r²SCAN on r²SCAN+rVV10 geometries gives a surface Al atom (bonded to 5 O, and to F of the adsorbate; 5.5 Å below the adsorbate-free surface's top heavy atom) beside reacted HF (split into F (on Al) and H (on O)) on non-crystalline Al<sub>2</sub>O<sub>3</sub> carrying 7.2 fluorine atoms per nm² of surface (coverage 0.90 per nm²) (remark: one small patch, and a learned potential made the glass; the surface is metastable, as it has a lower form; other products may be lower) a Bader charge of Al (ground state) of 2.52 e and a Bader charge of Al (with the core hole, counting its charge) of 2.99 e.